Computed values

CrSnO2 (P63/mmc), spins up-up-down-down; PBEsol; magnetic moment per atom 0.0 μB per atom
AgFe₂SbTe₄ (Aem2); mBEEF; magnetic moment per atom 0.0 μB per atom
Heusler Mn2VAl (Fm-3m); MVS (remark: doubtful); magnetic moment per atom 1.0 μB per atom [lab value: saturation moment per atom = 0.485 μB (L21, 5 K)]
MnS (manganese monosulfide) (P4₂/mnm); LDA; magnetic moment per atom 0.0 μB per atom
Cr₅Fe₃ (Cmmm); rVV10; magnetic moment per atom 0.7 μB per atom
Nb3WFe2 (P4/mmm); AM05; magnetic moment per atom 0.3 μB per atom
SiMnSe₄ (C2/m), +1% biaxial strain parallel to (100); optB86b-vdW; magnetic moment per atom 0.5 μB per atom
Co₄Pt₅Cd (P4/mmm); r²SCAN; magnetic moment per atom 1.0 μB per atom
PtNi3O6 (R3); rVV10 (remark: not the ground state); magnetic moment per atom 0.4 μB per atom
CrTe₂ (chromium ditelluride), two-dimensional structure; HSE06; magnetic moment per atom 1.0 μB per atom
Mn5Fe2Co3 (P4/mmm), +2% biaxial strain in the (100) plane; LDA; magnetic moment per atom 1.8 μB per atom
MgLa₂FeO₆ (C2/m); HSE06; magnetic moment per atom 0.2 μB per atom
EuPtAl₂ (Cmcm); PBEsol+SOC; magnetic moment per atom 1.7 μB per atom
Ag₂Ni₅ (I4/mmm); PBEsol; magnetic moment per atom 0.4 μB per atom
MoAu₅ (P-62m), +1% biaxial strain parallel to (0001); r²SCAN; magnetic moment per atom 0.2 μB per atom
CrAu₃ (Pm-3m), 120° spin spiral; PBEsol; magnetic moment per atom 0.0 μB per atom